* CdMn2Br6 in No. 12, 2D form, 2-layer: TM total magnetic moment per atom 1.11 μB per atom
* RhPd3 in No. 139: r2SCAN DOS within ~0.4 eV of E_F 1.151 states/eV per atom, spin polarisation in the vicinity of the Fermi level -24.10 %, highest spin moment of any atom 1.311 Bohr magnetons
* Ga3Al3P5Sb in No. 8, magnesium-for-aluminum substitution (site 1 of 3), sublattice concentration 1/9: vdW-DF-C09 calculated widest gap in the density of states around E_F 0.672 eV, calculated occupied-unoccupied gap 0.000 eV
* Ag3SnSe3 in No. 148, germanium-for-tin substitution, sublattice concentration 1/4: r2SCAN lattice parameter a 7.321 Å, cell parameter along the c axis 21.37 Å, mean dopant–neighbour distance over the 6 closest atoms 2.879 Å, relative variation of the volume per atom -0.754 %
* Nb5CrCN5 in Pm, Hf substituting for Nb (site 2 of 5), 1 in 10: HISS (remark: not the ground state; doubtful) net spin magnetization integrated over the cell 6.211 Bohr magnetons
* MgInAl (100) surface in No. 129, 10.8 Å thick layer: PBEsol WF 3.92 eV
* Nb8Ir (100) surface in No. 139, 9.7 Å thick layer: r2SCAN WF 3.72 eV
* HgZn2CdS4 in No. 6: r2SCAN shear modulus (VRH average) 23.05 GPa, VRH Young's modulus 61.98 GPa, maximum zone-centre phonon frequency ω_max of the modelled cell 329.0 cm-1, mixing energy relative to HgZn3S4 and HgCd3S4 in the Amm2 structure 18.57 meV per atom, polycrystalline Poisson's ratio ν (Hill average) 0.345, longitudinal wave velocity of the polycrystalline aggregate 4.288 km s⁻¹
* AgZnAsO4 (100) surface in No. 82, 12.4 Å thick layer: HISS+SOC ionization energy 8.35 eV
* TaNiCu in No. 187: EAM (force field) shear modulus (VRH average) 53.87 GPa, VRH Young's modulus 143.9 GPa, elastic stiffness c11 208.2 GPa, elastic stiffness c12 100.4 GPa, elastic stiffness c13 98.71 GPa, elastic stiffness c33 319.8 GPa
* SnPtO4 (110) surface in No. 109, 4.6 Å thick layer: r2SCAN γ_surf 1.67 J/m2
* TlC4O2F2 in No. 2, phosphorus-for-oxygen substitution (site 2 of 2), P doping level: 12.5%: r2SCAN net spin magnetization integrated over the cell 1 Bohr magnetons, highest spin moment of any atom 0.320 Bohr magnetons